Calculated properties

TlBi [Pm-3m, #221] was studied in revTPSS, where its DOS within ~0.2 eV of EF equals 0.596 states/eV per atom. Within r2SCAN meta-GGA, Au2GePSb [Amm2, #38] is found to have a DOS within ~0.2 eV of EF of 0.357 states/eV per atom. Within GGA-PBE, SrBi3 [Pm-3m] (remark: doubtful) is found to have a DOS within ~0.2 eV of EF of 0.482 states/eV per atom and an average Fermi velocity of 9.232 10⁵ m/s. Ba2VNbO6 [P4/mmm, #123] was studied in r2SCAN meta-GGA, where its DOS within ~0.2 eV of EF equals 0.238 states/eV per atom and its spin polarisation of the electronic states near the Fermi level equals 84.81 %. δ2-MoN was studied in GGA-PBEsol, where its DOS within ~0.2 eV of EF equals 0.464 states/eV per atom. Within GGA-PBEsol, FeCoPdNi [Pmmm] (+3% biaxial strain in the (100) plane) is found to have a DOS within ~0.2 eV of EF of 0.723 states/eV per atom, an average Fermi velocity of 3.648 10⁵ m/s, a spin polarisation of the electronic states near the Fermi level of -54.76 %, a maximum site-projected spin moment of 2.864 μ_B, an elastic strain energy of 13.86 meV atom⁻¹ and a mean in-plane normal stress in the tension-positive convention of 5.824 GPa. Within r2SCAN meta-GGA, In2Ga2SeTe3 [Pmm2, #25] ([001]–[100] shear strain: +1.5%) is found to have a DOS within ~0.2 eV of EF of 0.396 states/eV per atom, an elastic strain energy of 0.384 meV atom⁻¹ and a tangential stress of 0.319 GPa. TaAs [Fm-3m, #225] was studied in GGA-PBEsol, where its DOS within ~0.2 eV of EF equals 0.786 states/eV per atom, its Voigt–Reuss–Hill shear modulus equals 45.86 GPa, its Hill-averaged Young's modulus equals 126.3 GPa and its total-energy difference E − E_I41md equals 589.3 meV atom⁻¹. NbW3Mo2 [Amm2, #38] ([010] axis strained uniaxially by +2.25%) was studied in r2SCAN meta-GGA (remark: doubtful: the k-mesh, or the interpolation on it, may be too coarse), where its DOS within ~0.2 eV of EF equals 0.412 states/eV per atom. CdFeO2 [P4/mmm, #123] (in the MgCdO2 lattice) was studied in RPBE, where its DOS within ~0.2 eV of EF equals 0.974 states/eV per atom, its average Fermi velocity equals 1.301 10⁵ m/s, its spin polarisation of the electronic states near the Fermi level equals -97.91 % and its maximum site-projected spin moment equals 3.726 μ_B. Within DFT-LDA, beta-tin-type InSb [I-4m2, #119] (under biaxial strain of +1% in the (001) plane, other dimensions fixed) is found to have a DOS within ~0.2 eV of EF of 0.429 states/eV per atom and an average Fermi velocity of 11.54 10⁵ m/s. ZrTiNbN3 [Imm2] was studied in WC, where its DOS within ~0.2 eV of EF equals 0.404 states/eV per atom.